When Rb3Au2TlSb2 [Pm] is calculated with r²SCAN+rVV10, the me* (DOS) is 0.72 m₀, the 300 K effective density of conduction-band states NC is 1.5e+19 cm^-3, the energy separation between the two lowest conduction bands is 0.73 eV, the mh* is 0.44 m₀, the density of states effective mass of holes is 0.45 m₀ and the hole effective density of states (Nv) at 300 K is 7.7e+18 cm^-3.

When cubic B6Ba8CaN12 [No. 221] is calculated with DFT (r2SCAN), the me* (DOS) is 0.68 m₀, the 300 K effective density of conduction-band states NC is 1.4e+19 cm^-3, the energy separation between the two lowest conduction bands is 0.00 eV, the mh* is 1.3 m₀, the density of states effective mass of holes is 3.5 m₀ and the hole effective density of states (Nv) at 300 K is 1.6e+20 cm^-3.

When monoclinic UO2(C2O4)·3H2O [No. 14] is calculated with r²SCAN+rVV10, the me* (DOS) is 39 m₀, the 300 K effective density of conduction-band states NC is 6.1e+21 cm^-3, the energy separation between the two lowest conduction bands is 0.00 eV, the mh* is 3.6 m₀, the density of states effective mass of holes is 5.0 m₀ and the hole effective density of states (Nv) at 300 K is 2.8e+20 cm^-3.

We ran r²SCAN+rVV10 on monoclinic K2SbTe4Y [No. 10] and found that its me* (DOS) is 0.33 m₀, its 300 K effective density of conduction-band states NC is 4.7e+18 cm^-3, its energy separation between the two lowest conduction bands is 0.62 eV, its mh* is 0.91 m₀, its density of states effective mass of holes is 2.3 m₀ and its hole effective density of states (Nv) at 300 K is 8.7e+19 cm^-3.